| Compound | Symmetry | Method | Remark | Result |
|---|---|---|---|---|
| Y2CrVO8 | F222 | r2SCAN+U and HSE06 | signs depend on the cell's orientation | piezoelectric strain constant d14 -6.5 pC/N; piezoelectric strain constant d25 0.2 pC/N; piezoelectric strain constant d36 -1.3 pC/N |
| FeTa3(PO4)6 | R3 | r2SCAN+U and HSE06 | signs depend on the cell's orientation | piezoelectric strain constant d11 0.1 pC/N; piezoelectric strain constant d14 0.9 pC/N; piezoelectric strain constant d15 0.7 pC/N; piezoelectric strain constant d22 0.4 pC/N; piezoelectric strain constant d31 0.9 pC/N; piezoelectric strain constant d33 -1.9 pC/N |
| Ag2In2SiS6 | Cc | r²SCAN | signs depend on the cell's orientation | piezoelectric strain constant d11 2.8 pC/N; piezoelectric strain constant d12 -1.3 pC/N; piezoelectric strain constant d13 -2.5 pC/N; piezoelectric strain constant d15 0.5 pC/N; piezoelectric strain constant d24 5.9 pC/N; piezoelectric strain constant d26 -5.8 pC/N |
| La3MoO7 | P212121 | r2SCAN+U and HSE06 | signs depend on the cell's orientation | piezoelectric strain constant d14 0.9 pC/N; piezoelectric strain constant d25 -2.9 pC/N; piezoelectric strain constant d36 3.5 pC/N |
| KPrSiSe4 | P21 | r2SCAN+rVV10 and r2SCAN | signs depend on the cell's orientation | piezoelectric strain constant d14 -0.3 pC/N; piezoelectric strain constant d16 -2.5 pC/N; piezoelectric strain constant d21 0.1 pC/N; piezoelectric strain constant d22 10.8 pC/N; piezoelectric strain constant d23 -4.8 pC/N; piezoelectric strain constant d25 -0.5 pC/N |
| Cu2Al2Te3S | C2 | r2SCAN+rVV10 and r2SCAN | signs depend on the cell's orientation | piezoelectric strain constant d14 -0.8 pC/N; piezoelectric strain constant d16 0.5 pC/N; piezoelectric strain constant d21 -0.5 pC/N; piezoelectric strain constant d22 1.1 pC/N; piezoelectric strain constant d23 0.3 pC/N; piezoelectric strain constant d25 -1.3 pC/N |
| Ba3SrMo4O16 | P1 | r²SCAN | signs depend on the cell's orientation | piezoelectric strain constant d21 0.9 pC/N; piezoelectric strain constant d22 -0.8 pC/N; piezoelectric strain constant d23 -0.2 pC/N; piezoelectric strain constant d24 1.4 pC/N; piezoelectric strain constant d25 -0.7 pC/N; piezoelectric strain constant d26 0.9 pC/N |
| BaTmFe4O7 | P21 | r2SCAN+U and HSE06 | signs depend on the cell's orientation | piezoelectric strain constant d34 -15.7 pC/N; piezoelectric strain constant d36 -9.8 pC/N |
| RbZn2(BO3)Cl2 | R32 | r²SCAN | signs depend on the cell's orientation | piezoelectric strain constant d11 -2.6 pC/N; piezoelectric strain constant d14 5.0 pC/N |
| Ca2Mn2Si4O11(OH)4·2H2O | C2 | r2SCAN+U and HSE06 | signs depend on the cell's orientation | piezoelectric strain constant d34 3.3 pC/N; piezoelectric strain constant d36 -1.3 pC/N |
| Ca2LaTaO6 | Pc | r²SCAN | signs depend on the cell's orientation | piezoelectric strain constant d31 -2.9 pC/N; piezoelectric strain constant d32 4.6 pC/N; piezoelectric strain constant d33 -1.8 pC/N; piezoelectric strain constant d35 8.7 pC/N |
| MgZn2Se3 | Cc | r²SCAN | signs depend on the cell's orientation | piezoelectric strain constant d11 1.2 pC/N; piezoelectric strain constant d12 -1.3 pC/N; piezoelectric strain constant d13 0.0 pC/N; piezoelectric strain constant d15 1.1 pC/N; piezoelectric strain constant d24 1.2 pC/N; piezoelectric strain constant d26 -2.2 pC/N |
| Zn3GeTe2F6 | C2 | r²SCAN | signs depend on the cell's orientation | piezoelectric strain constant d34 -0.4 pC/N; piezoelectric strain constant d36 4.1 pC/N |
| InGeAsS | P3m1 | r2SCAN+rVV10 and r2SCAN | signs depend on the cell's orientation | piezoelectric strain constant d15 -2.6 pC/N; piezoelectric strain constant d22 0.1 pC/N; piezoelectric strain constant d31 1.0 pC/N; piezoelectric strain constant d33 -8.3 pC/N |
| Ca11Mn2N10 | Cm | r2SCAN and HSE06 | signs depend on the cell's orientation | piezoelectric strain constant d31 -0.8 pC/N; piezoelectric strain constant d32 2.3 pC/N; piezoelectric strain constant d33 0.0 pC/N; piezoelectric strain constant d35 -0.3 pC/N |
| SrAl2As2O7 | R32 | r²SCAN | signs depend on the cell's orientation | piezoelectric strain constant d11 4.4 pC/N; piezoelectric strain constant d14 -3.6 pC/N |
| orthorhombic FeGaO3 | Pna21 | r2SCAN+U and HSE06 | signs depend on the cell's orientation | piezoelectric strain constant d15 -6.2 pC/N; piezoelectric strain constant d24 -1.2 pC/N; piezoelectric strain constant d31 0.1 pC/N; piezoelectric strain constant d32 3.3 pC/N; piezoelectric strain constant d33 -3.9 pC/N |
| Cu2V2O7 | Fdd2 | PBEsol+U | signs depend on the cell's orientation | piezoelectric strain constant d15 6.4 pC/N; piezoelectric strain constant d24 2.3 pC/N; piezoelectric strain constant d31 -13.6 pC/N; piezoelectric strain constant d32 13.4 pC/N; piezoelectric strain constant d33 2.8 pC/N |
| SrAs | P-6m2 | r2SCAN+rVV10 and r2SCAN | signs depend on the cell's orientation | piezoelectric strain constant d22 -3.8 pC/N |
| NH4NaMnP2O7·3H2O | Cc | r2SCAN+U and HSE06 | signs depend on the cell's orientation | piezoelectric strain constant d31 -0.4 pC/N; piezoelectric strain constant d32 -2.9 pC/N; piezoelectric strain constant d33 -3.4 pC/N; piezoelectric strain constant d35 -1.1 pC/N |
| BiAlTeO6 | P312 | r²SCAN | signs depend on the cell's orientation | piezoelectric strain constant d14 0.9 pC/N; piezoelectric strain constant d22 0.1 pC/N |
| Na10SrSn12 | I-43m | r²SCAN | signs depend on the cell's orientation | piezoelectric strain constant d14 -10.0 pC/N |
| Ag2IF·H2O | P21 | r2SCAN+rVV10 and r2SCAN | signs depend on the cell's orientation | piezoelectric strain constant d14 -0.9 pC/N; piezoelectric strain constant d16 2.4 pC/N; piezoelectric strain constant d21 -0.6 pC/N; piezoelectric strain constant d22 4.0 pC/N; piezoelectric strain constant d23 -0.7 pC/N; piezoelectric strain constant d25 -0.9 pC/N |
| Cu2SiSeS2 | Imm2 | r²SCAN | signs depend on the cell's orientation | piezoelectric strain constant d15 2.3 pC/N; piezoelectric strain constant d24 0.2 pC/N; piezoelectric strain constant d31 0.7 pC/N; piezoelectric strain constant d32 0.1 pC/N; piezoelectric strain constant d33 -0.9 pC/N |
| Ca4SbAsO | I4mm | r²SCAN | signs depend on the cell's orientation | piezoelectric strain constant d15 -0.1 pC/N; piezoelectric strain constant d31 -2.4 pC/N; piezoelectric strain constant d33 11.4 pC/N |
| C4H4Li2O6 (dilithium tartrate) | Cc | r2SCAN+rVV10 and r2SCAN | signs depend on the cell's orientation | piezoelectric strain constant d31 0.0 pC/N; piezoelectric strain constant d32 -0.8 pC/N; piezoelectric strain constant d33 2.0 pC/N; piezoelectric strain constant d35 -9.4 pC/N |
| Ba3CaMo2O9 | C2 | r2SCAN+U and HSE06 | signs depend on the cell's orientation | piezoelectric strain constant d14 -1.8 pC/N; piezoelectric strain constant d16 -6.3 pC/N; piezoelectric strain constant d21 -2.9 pC/N; piezoelectric strain constant d22 0.0 pC/N; piezoelectric strain constant d23 -4.8 pC/N; piezoelectric strain constant d25 -0.4 pC/N |
| barium tetragermanate-type BaSi4O9 | P321 | r²SCAN | signs depend on the cell's orientation | piezoelectric strain constant d11 -0.1 pC/N; piezoelectric strain constant d14 -0.3 pC/N |
| Zr3O3N2 | Cm | r²SCAN | signs depend on the cell's orientation | piezoelectric strain constant d11 0.4 pC/N; piezoelectric strain constant d12 -0.5 pC/N; piezoelectric strain constant d13 -0.6 pC/N; piezoelectric strain constant d15 -0.3 pC/N; piezoelectric strain constant d24 -1.4 pC/N; piezoelectric strain constant d26 -2.1 pC/N |
| CaAsP | C2 | r²SCAN | signs depend on the cell's orientation | piezoelectric strain constant d14 -2.2 pC/N; piezoelectric strain constant d16 1.0 pC/N; piezoelectric strain constant d21 0.0 pC/N; piezoelectric strain constant d22 1.3 pC/N; piezoelectric strain constant d23 -1.6 pC/N; piezoelectric strain constant d25 -5.5 pC/N |
| phase III nitrate of potash | - | r²SCAN | signs depend on the cell's orientation | piezoelectric strain constant d15 15.1 pC/N; piezoelectric strain constant d22 -1.7 pC/N; piezoelectric strain constant d31 4.1 pC/N; piezoelectric strain constant d33 -26.0 pC/N |
| Cd2GeSiAs4 | I-4 | r2SCAN+rVV10 and r2SCAN | signs depend on the cell's orientation | piezoelectric strain constant d14 3.3 pC/N; piezoelectric strain constant d15 0.4 pC/N; piezoelectric strain constant d31 -0.4 pC/N; piezoelectric strain constant d36 -2.3 pC/N |